First-principles data

## YSnGe [Cmcm]
LDA results
formation energy from the elements: -0.58 eV per atom

## Fe2AsBr [P-6m2], FM spin arrangement
revTPSS results
remark: doubtful: it includes the strain energy of another functional's geometry
formation energy from the elements: 0.16 eV per atom

## GeSi5N8 [R-3m]
r2SCAN results
remark: doubtful: it includes the strain energy of another functional's geometry
formation energy from the elements: -0.94 eV per atom

## Nb2LiNaO6 [R32]
PBE results
remark: doubtful: it includes the strain energy of another functional's geometry
formation energy from the elements: -2.47 eV per atom

## VTaP2 [C2]
PBEsol results
remark: doubtful: it includes the strain energy of another functional's geometry
formation energy from the elements: -0.95 eV per atom

## RuCoPd2Si8 [P4mm]
PW91 results
remark: doubtful: it includes the strain energy of another functional's geometry
formation energy from the elements: -0.23 eV per atom

## Al8V4Y [I4/mmm]
PBE results
formation energy from the elements: -0.26 eV per atom

## pilsenite (Bi4Te3) [R-3m]
PBE results
remark: doubtful: it includes the strain energy of another functional's geometry
formation energy from the elements: -0.16 eV per atom

## SnSrTi2O6 [P4mm]
LAK results
remark: doubtful: it includes the strain energy of another functional's geometry
formation energy from the elements: -2.97 eV per atom

## wurtzite SiGe
RPBE results
remark: doubtful: it includes the strain energy of another functional's geometry
formation energy from the elements: 0.05 eV per atom

## BiNi2Y5 [I4/mcm]
PBE results
formation energy from the elements: -0.47 eV per atom

## Ta3Hf2C5 [C2/m]
PET-MAD-S 1.6 (machine-learned potential) results
formation energy from the elements: -0.91 eV per atom

## TiTa3O8 [P4/mmm]
MACE-MPA-0 (machine-learned potential) results
formation energy from the elements: -2.69 eV per atom

## Zn2Na2SiSe [P4mm]
PBE results
remark: doubtful: it includes the strain energy of another functional's geometry
formation energy from the elements: -0.35 eV per atom

## Al13Co4Si4 [F-43m]
PBE results
formation energy from the elements: -0.22 eV per atom

## MoV3S8 [C2/m]
PBEsol results
formation energy from the elements: -0.82 eV per atom